Computed values

orthorhombic AgCrTiS$_4$ (I2$_1$2$_1$2$_1$) was studied in N12, where its theoretical E$_{LUMO}$ − E$_{HOMO}$ equals 0.000 eV.

Substitutional Bi on the Te site (Bi$_{\mathrm{Te}}$) (site 3 of 3) in a sheet of ordered Sb$_2$S$_{0.5}$Te$_{2.5}$ (1 out of 10) was studied in HSE06 hybrid DFT, where its theoretical E$_{LUMO}$ − E$_{HOMO}$ equals 0.000 eV.

Within GGA-PBEsol, a neutral S-on-Te antisite defect (S$_{\mathrm{Te}}$) in orthorhombic Cd$_2$HgS$_2$Te (Imm2) (30 atoms/cell) is found to have a theoretical E$_{LUMO}$ − E$_{HOMO}$ of 0.097 eV.

A neutral Ge-on-Sn antisite defect (Ge$_{\mathrm{Sn}}$) (site 1 of 3) in hexagonal ordered Sn$_{0.5}$Ge$_{0.5}$ (P$\bar{6}$m2) (36 atoms/cell) was studied in rSCAN, where its theoretical E$_{LUMO}$ − E$_{HOMO}$ equals 0.000 eV.

monoclinic W$_9$MoSi$_{17}$ (C2) was studied in GGA-PBEsol, where its theoretical E$_{LUMO}$ − E$_{HOMO}$ equals 0.000 eV.

Substitutional Si on the P site (Si$_{\mathrm{P}}$) (site 3 of 3) in rhombohedral Ga$_4$Al$_3$P$_3$Sb$_4$ (R3m) (doped with 16.7% silicon) was studied in DFT-LDA, where its theoretical E$_{LUMO}$ − E$_{HOMO}$ equals 0.000 eV.

Substitutional Zn on the Ag site (Zn$_{\mathrm{Ag}}$) in rhombohedral Mg$_2$AgO$_6$I (R3) (1 out of 4) was studied in HSE06 hybrid DFT, where its theoretical E$_{LUMO}$ − E$_{HOMO}$ equals 0.000 eV.

Al substituting for Ga in In5Ga3As8 (R3) (1 in 6) was studied in BEEF-vdW, where its theoretical E$_{LUMO}$ − E$_{HOMO}$ equals 0.034 eV.